Calculated properties

With AM05, we obtain for As incorporated on the O sublattice (4-fold site) in KSbP2O8 (R-3) (on 1 of 32 sublattice sites) a total magnetization of the cell of 1.001 μB and a maximum atom-resolved spin moment of 0.380 μB.
Calculations on Y substituting for Ti in ilmenite-type ZnTiO3 (R-3) (1 in 8) with r²SCAN yield a total magnetization of the cell of 0.999 μB and a maximum atom-resolved spin moment of 0.075 μB.
Calculations on Cl incorporated on the O sublattice (next to 2 Mn and 1 Pd) in a sheet of MnPdO4 (on 1 of 24 sublattice sites) with PBEsol (remark: not the ground state) yield a total magnetization of the cell of 17 μB and a maximum atom-resolved spin moment of 2.505 μB.
With r²SCAN+rVV10, we obtain for Zn incorporated on the Mn sublattice in Sr3MnN3 (Cmcm) (on 1 of 4 sublattice sites) a total magnetization of the cell of 2.941 μB and a maximum atom-resolved spin moment of 1.648 μB.
Calculations on a neutral vacant Te site in Cs2Mn3Te4 (Ibam) (periodic cell with 36 atoms) with r²SCAN+rVV10 (remark: not the ground state) yield a total magnetization of the cell of 60 μB and a maximum atom-resolved spin moment of 4.663 μB.
With AM05, we obtain for F incorporated on the O sublattice (site 11 of 14) in lanthanum disilicate (P1) (on 1 of 28 sublattice sites) (remark: doubtful) a total magnetization of the cell of 0.334 μB and a maximum atom-resolved spin moment of 0.100 μB.
Calculations on K incorporated on the Sr sublattice in BaSrNCl (R3m) (on 1 of 7 sublattice sites) with r²SCAN yield a total magnetization of the cell of 1 μB and a maximum atom-resolved spin moment of 0.273 μB.
Calculations on a neutral vacant Mn site in Nb2Mn3Ge (R-3m) (periodic cell with 24 atoms) with mBEEF (remark: doubtful) yield a total magnetization of the cell of 19.2 μB.
With r²SCAN, we obtain for Br incorporated on the Te sublattice (site 2 of 6) in Be3CdZn2Te6 (P3m1) (on 1 of 24 sublattice sites) (remark: doubtful: the moment doesn't fit the electron count, so bands are partly filled on this k-mesh) a total magnetization of the cell of 0.557 μB and a maximum atom-resolved spin moment of 0.042 μB.
Calculations on a neutral Rh interstitial in Na2LiRhCl6 (R3) (periodic cell with 30 atoms) with r²SCAN+D3(BJ)-ATM yield a total magnetization of the cell of 1 μB and a maximum atom-resolved spin moment of 1.503 μB.
With PBE0, we obtain for Co substituting for Cu in NbWMoCu (F-43m) (1 in 8) a total magnetization of the cell of 2 μB and a maximum atom-resolved spin moment of 2.016 μB.
With r²SCAN+rVV10, we obtain for a neutral vacant As site in AgGeAsO5 (C2/c) (periodic cell with 32 atoms) a total magnetization of the cell of 3 μB and a maximum atom-resolved spin moment of 0.528 μB.